Computed values

Zr4Pt4SnGeSi2 [Pm], +2.4% uniaxial strain along [001], other dimensions held | evGW@r2SCAN | calculated direct gap Eg,dir: 1.464 eV